DFT results

* clean Rh(111) surface, surface Rh atom (bonded to 9 Rh, and to Cl of the adsorbate; level with the adsorbate-free surface's top heavy atom; one of 6 alike) beside reacted SOCl2 (split into OS (on Rh) and 2 × Cl (on Rh)), coverage 1.01 per nm²: r²SCAN on r²SCAN+rVV10 geometries (remark: other products may be lower) Rh Bader charge (ground state) 0.09 e, atoms-in-molecules (AIM) charge on Rh with the core vacancy present and its charge counted -0.04 e, range of initial-state Rh 3d5/2 core-level shifts among like atoms (max − min) 0.11 eV